Calculated properties

a Σ5(310) grain boundary in Cu with C at interstitial site 2 and a vacancy at the loose site was studied in LDA (SIESTA, unrelaxed, basis: double-ζ polarised), where its specific resistance equals 1.019 fΩ m².

Within LDA (SIESTA, on a learned potential's structure, single-ζ), a 4-fold supercell of the (101̄1) grain boundary in ruthenium with oxygen atoms filling interstices 2 and 3 and replacing the host atom at the crowded site is found to have a specific resistance of 0.6114 fΩ m².

Within LDA (SIESTA, on a learned potential's structure, single-ζ), a Σ17(410) boundary in Cu with S inserted in cavity 1 and O substituted for the small-volume Cu atom is found to have a specific resistance of 1.499 fΩ m².

the Ru (101̄1) grain boundary with substitutional S at the tight site was studied in LDA (CP2K, unrelaxed, minimal basis), where its specific resistance equals 0.4608 fΩ m².

Cu Σ3(110) twist GB with C_Cu (loose site) and S_Cu (tight site) was studied in LDA (CP2K, unrelaxed, minimal basis), where its specific resistance equals 0.8363 fΩ m².

Within LDA (SIESTA, unrelaxed, minimal basis), a (101̄2) boundary between two Ru grains is found to have a specific resistance of 0.3622 fΩ m².

Within LDA (SIESTA, on a learned potential's structure, single-ζ), the Σ27(115) boundary of Ir co-doped with S (interstitial site 1) and H (interstitial site 3) is found to have a specific resistance of 0.6603 fΩ m².

Within r2SCAN (our DFT code, on a learned potential's structure), the W Σ13(510) GB with interstitial B (site 1) and substitutional P (expanded site) is found to have a specific resistance of 1.120 fΩ m².

Within r2SCAN (CP2K, on a learned potential's structure), a Σ5(210) molybdenum grain boundary with sulfur occupying interstitial position 1 is found to have a specific resistance of 1.235 fΩ m².

Within LDA (SIESTA, unrelaxed, basis: double-ζ polarised, reach ang: 12, transmission mesh ang: 130), the W Σ5(310) GB with interstitial B (site 1) in a 2× supercell is found to have a specific resistance of 1.140 fΩ m².

Within LDA (SIESTA, on a learned potential's structure, single-ζ), a Σ = 11 (113) CSL boundary in iridium with H inserted in void 1 and Cl in place of the tightly packed Ir atom is found to have a specific resistance of 0.7314 fΩ m².

Within LDA (CP2K, on a learned potential's structure), a Σ3(112) grain boundary in Cu is found to have a specific resistance of 0.1049 fΩ m².

a Σ13(510) GB in Mo with C_i (site 1) + C_i (site 3) was studied in LDA (CP2K, unrelaxed, basis: double-ζ polarised), where its specific resistance equals 0.8365 fΩ m².

a Σ17(410) grain boundary in Mo with O in hole 1 was studied in LDA (CP2K, unrelaxed, minimal basis), where its specific resistance equals 0.5512 fΩ m².

a (10-11) grain boundary in Ru with C in hole 1, in a 3-fold cell was studied in LDA (CP2K, unrelaxed, minimal basis), where its specific resistance equals 0.3227 fΩ m².

Within LDA (SIESTA, on a learned potential's structure, single-ζ), a (101̄1) GB in Ru with O and C interstitials at sites 1 and 2 respectively is found to have a specific resistance of 1.048 fΩ m².

W Σ13(510) GB + S_W (open site) was studied in r2SCAN (our DFT code, on a learned potential's structure), where its specific resistance equals 1.420 fΩ m².

a Σ3(112) grain boundary in Mo with S in hole 1 and C in hole 2 and C in hole 3, in a 3-fold cell was studied in r2SCAN (CP2K, on a learned potential's structure), where its specific resistance equals 1.290 fΩ m².

a 3-fold supercell of the copper Σ3(111) grain boundary containing interstitial oxygen at position 3 was studied in r2SCAN (CP2K, on a learned potential's structure), where its specific resistance equals 1.838 fΩ m².

Within LDA (SIESTA, on a learned potential's structure, single-ζ), a Σ3(112) CSL boundary in Ir hosting boron in interstitial void no. 1 is found to have a specific resistance of 0.5182 fΩ m².

Within LDA (SIESTA, unrelaxed, basis: double-ζ polarised), the W Σ3(112) GB with interstitial B (site 1) and substitutional Si (small-volume site) in a 2× supercell is found to have a specific resistance of 1.417 fΩ m².

the Cu Σ9(114) GB with S segregated to the expanded substitutional site and the compressed site vacant was studied in LDA (SIESTA, on a learned potential's structure, single-ζ), where its specific resistance equals 0.5092 fΩ m².

the Co Σ19(331) GB with C substituting for Co at the open site was studied in r2SCAN (our DFT code), where its specific resistance equals 0.7343 fΩ m².

a Σ11(113) boundary in Rh with one N interstitial (site 1) per 2-fold supercell was studied in r2SCAN (our DFT code, on a learned potential's structure), where its specific resistance equals 0.2985 fΩ m².